Calculated properties

When wurtzite-structure ZnS with 50% of its cation sites occupied by Mg (zero stress, one Zn24Mg24S48 special quasirandom structure (SQS)) is calculated with HSE (remark: not checked against measurements), the piezoelectric coupling coefficient kt^2 is 2.1 %.